Computed values

Crystal, Space group, Theory, Result
IrPd3Te8, #12, r2SCAN+rVV10, Fermi-level density of states g(E_F) in the presence of SOC 0.33 per eV per atom
Mo5Sb4, #87, r2SCAN, rigidity modulus 60.8 GPa; elastic modulus (E) 156 GPa; Poisson's ratio σ 0.28; theoretical density 9.01 g/cm^3; bulk modulus under hydrostatic loading 119 GPa; A^U 1.2
CuPt2Rh, #123, r2SCAN, reflectance at a wavelength of 450 nm 70 %; reflectance at a wavelength of 550 nm 73 %; reflectance at a wavelength of 633 nm 74 %; reflectance at a wavelength of 650 nm 75 %
PtZnF6, #148, r2SCAN, bandgap pressure coefficient α_P 54.8 meV/GPa; calculated volume deformation potential of the band gap a_V -2.13 eV; calculated direct-gap volume deformation potential a_V -2.13 eV; bulk modulus under hydrostatic loading 38.9 GPa
VS3, P21/m, HSE06, max. abs. magnetic moment per V atom (within atomic spheres) 1.17 μB; max. abs. magnetic moment per S atom (within atomic spheres) 0.24 μB
PdMg2O4, #65, r2SCAN, B_0 123 GPa
Ga4AgCu3Ca2, #115, r2SCAN, stiffness coefficient c11 102 GPa; stiffness coefficient c12 51.9 GPa; stiffness coefficient c13 72.5 GPa; stiffness coefficient c33 104 GPa; stiffness coefficient c44 35.6 GPa; stiffness coefficient c66 33.2 GPa
TlNa2Br5, #63, r2SCAN+rVV10 shifted to the HSE06 gap, calculated energy difference ΔE (absorption onset minus band gap) 0.10 eV; direct absorption edge (α = 10 μm⁻¹) 2.52 eV; α_dir(589 nm) 5.5 per μm; photovoltaic efficiency limit of a 0.5 μm film from direct optical transitions 27.4 %
ZnAuPtMg, #119, r2SCAN, volume per atom 15.5 Å^3/atom
Ca2TlNaCl6, #146, r2SCAN+rVV10, mean Bader effective charge Q_B of Na 0.89 e; mean Bader effective charge Q_B of Tl 0.76 e; mean Bader effective charge Q_B of Ca 1.60 e; mean Bader effective charge Q_B of Cl -0.81 e
Ga2InAu8, #12, r2SCAN, ρλ product along the least favorable axis 16.0 ×10⁻¹⁶ Ω m²
ilmenite-type VMnO3, #2, r2SCAN+U, volume per atom 10.6 Å^3/atom